Simulation summary

Ga substituting for Li in LiCoAs (P4/nmm) (25% Ga) was studied in WC, where its density of states within about 0.4 eV of the Fermi level equals 0.630 states/eV per atom, its spin polarisation near the Fermi level equals 12.82 %, its net spin moment of the cell equals 1.405 μB and its largest spin moment on one atom equals 0.329 μB.